Task: estimate the rVV10+SOC result for O (P41212) (at 4 GPa).
Answer: largest spin moment on one atom 0.812 μB and largest orbital moment on one atom, in size 0.001 μB

Task: estimate the HSE12 result for SmAsO4 (I41/a) (+0.8% biaxial strain in the (001) plane).
Answer: largest spin moment on one atom 4.974 μB, energy relative to the unstrained cell 1.314 meV/atom and mean in-plane stress, positive in tension 2.088 GPa

Q: What does HSE06+D3(BJ) give for monoclinic VSnSe₃Te (Pm, no. 6) (lattice parameters set to VPtSe₃Te values)?
A: The largest spin moment on one atom is 1.867 μB.

Task: estimate the MGGAC result for cubic WRhCoCu (F4̄3m, no. 216) (remark: doubtful).
Answer: largest spin moment on one atom 1.406 μB

Q: What does r2SCAN+SOC give for cubic Ba₂SrIrO₆ (Fm3̄m, no. 225)?
A: The largest spin moment on one atom is 1.554 μB and the largest orbital moment on one atom, in size is 0.037 μB.

Q: What does HSE06 give for monoclinic MnPdSeS₃ (Cm, no. 8)?
A: The largest spin moment on one atom is 3.491 μB.

Task: estimate the PBEsol result for RbCrTeO6 (P312) (at 5 GPa).
Answer: largest spin moment on one atom 0.974 μB, magnetocrystalline anisotropy (positive for an easy axis) -0.011 meV/atom, magnetocrystalline anisotropy per volume (positive for an easy axis) -0.124 MJ/m³ and orbital moment of the most magnetic element -0.004 μB

Task: estimate the PBE+U result for Na2CrF6 (P-3).
Answer: largest spin moment on one atom 2.020 μB